Task: estimate the r2SCAN result for trigonal Mg4HfAl3B4 in P3m1.
Answer: magnetization M 0.00 Bohr magnetons per atom

Q: What does HSE06+D3 give for AgHg2GaTe4 in Cm?
A: The magnetization M is 0.00 Bohr magnetons per atom.

Task: estimate the r2SCAN result for cubic Li2CuSb in F-43m.
Answer: magnetization M 0.00 Bohr magnetons per atom

Q: What does r2SCAN give for tetragonal Pa3Ir in I-42m?
A: The magnetization M is 0.00 Bohr magnetons per atom.

Task: estimate the r2SCAN result for tetragonal SrPbS2 in I41/amd.
Answer: magnetization M 0.00 Bohr magnetons per atom

Task: estimate the r²SCAN+rVV10 result for hexagonal Rh2SbTe2 in P63/mmc.
Answer: magnetization M 0.00 Bohr magnetons per atom

Task: estimate the r2SCAN result for tetragonal NaSn4 in I4/m.
Answer: magnetization M 0.00 Bohr magnetons per atom

Q: What does r2SCAN give for triclinic Li2(BF4)F in P-1?
A: The magnetization M is 0.00 Bohr magnetons per atom.

Task: estimate the HSE06 result for cubic BaTl in Pm-3m.
Answer: magnetization M 0.00 Bohr magnetons per atom

Task: estimate the r²SCAN+rVV10 result for tetragonal K2TlF3 in I4/mmm.
Answer: magnetization M 0.00 Bohr magnetons per atom

Q: What does r²SCAN+rVV10 give for orthorhombic AuCl in Cmme?
A: The magnetization M is 0.00 Bohr magnetons per atom.

Task: estimate the r2SCAN result for hexagonal Ra2Pt in P63mc.
Answer: magnetization M 0.00 Bohr magnetons per atom

Task: estimate the r²SCAN+rVV10 result for monoclinic CsZnSiTe3 in C2/m.
Answer: magnetization M 0.00 Bohr magnetons per atom

Task: estimate the r2SCAN result for tetragonal CdGeN2 in I-42d.
Answer: magnetization M 0.00 Bohr magnetons per atom

Q: What does PBEsol give for hexagonal NbFeB in P-62m (remark: the magnetic order is undecided)?
A: The magnetization M is 0.02 Bohr magnetons per atom.

Q: What does r2SCAN give for rhombohedral SrAl2O(BO3)2 in R32?
A: The magnetization M is 0.00 Bohr magnetons per atom.

Task: estimate the r²SCAN+rVV10 result for triclinic Th2AsO5F in P-1.
Answer: magnetization M 0.00 Bohr magnetons per atom

Q: What does HSE06 give for Li2AgAs in F-43m?
A: The magnetization M is 0.00 Bohr magnetons per atom.

Task: estimate the r²SCAN+rVV10 result for Hg3Ga2S2Br4 in Pnnm.
Answer: magnetization M 0.00 Bohr magnetons per atom

Q: What does r2SCAN give for cubic CsMgBr3 in Pm-3m?
A: The magnetization M is 0.00 Bohr magnetons per atom.

Q: What does r2SCAN give for rhombohedral ZrNb6 in R-3m?
A: The magnetization M is 0.00 Bohr magnetons per atom.

Task: estimate the r2SCAN result for orthorhombic CuZn in Pnma.
Answer: magnetization M 0.00 Bohr magnetons per atom

Q: What does r2SCAN give for tetragonal W5Si3 in I4/mcm?
A: The magnetization M is 0.00 Bohr magnetons per atom.

Task: estimate the PBEsol result for cubic KMoO3 in Pm-3m.
Answer: magnetization M 0.00 Bohr magnetons per atom